Computed values

[r2SCAN+rVV10] H-covered (111) surface of diamond, neutral S atom on C's site, 0.88 nm² surface cell (remark: this method missed its lab check; a carrier lies partly on the slab's underside; its electronic state is in doubt; the dopant has lost some of that site's bonds): layer-8-to-layer-3 segregation energy, negative if favored = -1.77 eV